orthorhombic Mo$_{2}$Ru (space group Cmme) by SevenNet-l3i5 (machine-learned potential) -> V/N 15.4 Å³/atom
orthorhombic Mg$_{4}$BiSbAs$_{2}$O$_{12}$ (space group Amm2) by r2SCAN meta-GGA -> V/N 13.0 Å³/atom
trigonal InAl$_{2}$P$_{2}$Sb (space group P3m1) by GGA-PBEsol -> V/N 24.5 Å³/atom
hexagonal Sc$_{4}$InN$_{2}$S (space group P-6m2) by r2SCAN meta-GGA -> V/N 15.8 Å³/atom
WC-type ZrSe by PET-MAD-S 1.6 (machine-learned potential) -> V/N 20.3 Å³/atom
tetragonal HfNi$_{2}$Si$_{2}$ (space group I4/mmm), at 10 GPa by PET-MAD-S 1.6 (machine-learned potential) -> V/N 12.6 Å³/atom
orthorhombic Ca$_{2}$MgTe$_{2}$S (space group Immm) by DFT-LDA -> V/N 25.9 Å³/atom
Rb4NaH5 (space group R-3m) by GGA-PBEsol -> V/N 23.4 Å³/atom